Computed values

PBEsol on rescaled r2SCAN geometries gives a free-standing 1.57 nm diameter [110] nanowire of Cu (Fm-3m) (43 atoms per repeat) (remark: this method missed its lab check on elements' work functions) a workfunction ϕ of 4.67 eV.
r²SCAN gives an O atom (bonded to 1 In, 1 Ga and 1 Zn; 3.11 Å from the defect) at interstitial H (charge -1; as H on metal; nearest metals Ga at 1.6 Å, Ga at 2.0 Å, In at 2.6 Å, Zn at 3.5 Å and Zn at 3.5 Å) in InGaZnO4 (amorphous, quench rate = 270 K/ps) (remark: not checked against measurements; a learned potential made the glass; usually not the lowest form at this charge; without the cell's charged background, about 0.2 eV higher per unit of positive charge; with the core hole its sign may differ) an O 1s binding energy shift in the initial-state approximation, relative to the O mean in the pristine film of -0.14 eV and an initial-state O 1s core-level binding energy shift relative to the same atom in the defect-free structure of 0.11 eV.